Computed values

Task: estimate the HISS+SOC result for a film, in (100) orientation, of K2CdGeSe4 (film thickness ~8 Å, plane indexed on the ordered lattice, S replacing the outermost Se atoms).
Answer: calculated direct gap Eg,dir 3.190 eV